First-principles data

r2SCAN run on ZnZrF6 in R-3, +1.6% uniaxial strain along [0001], other dimensions held finished: calculated minimum direct band gap = 6.783 eV
AM05 run on Cd2HgZnS4 in P-4m2 finished: calculated minimum direct band gap = 0.724 eV
sX-LDA run on hafnium zirconium platinum selenide HfZrPtSe₆ in #156, ε_biax = +1% in the (0001) plane (remark: doubtful: the gap is so narrow that the bands may be crossed or inverted) finished: calculated minimum direct band gap = 0.989 eV
HSE12 run on NaC₂S₂ in #12 finished: calculated minimum direct band gap = 2.191 eV
QSGW run on baddeleyite-type TiO₂ in #14 finished: calculated minimum direct band gap = 4.552 eV; vs experiment: TiO2 (anatase, I41/amd): smallest direct gap 3.5 eV
PBEsol run on magnesium zinc nitride MgZn₂N₂ in #164, ε_biax = -1% in the (0001) plane finished: calculated minimum direct band gap = 0.292 eV
PBEsol run on LiY2AuO2Te2 in P-4m2 finished: calculated minimum direct band gap = 1.312 eV
LDA run on B₆NP₅ in #25 finished: calculated minimum direct band gap = 0.877 eV
HSE06+D3(BJ) run on tin platinum sulfide SnPt₂S₆ in #12 finished: calculated minimum direct band gap = 2.143 eV, mh* (harmonic average over directions) = 0.750 m_0
r2SCAN+D3(BJ) run on CdGaAlSSe3 in P1, -2% biaxial strain in the (001) plane finished: calculated minimum direct band gap = 2.557 eV
HSE06 run on tetragonal CaWO₄, sheared by +0.75% between the [001] and [110] axes (remark: doubtful: the cell may not be fully relaxed) finished: calculated minimum direct band gap = 5.705 eV
r2SCAN+D3(BJ) run on As₂Se₃ in #62, constrained to the As₂S₃ lattice finished: calculated minimum direct band gap = 1.147 eV; vs experiment: unstrained As2Se3 (phase not stated): smallest direct gap 2.0 eV (single crystal, 300 K, optical absorption)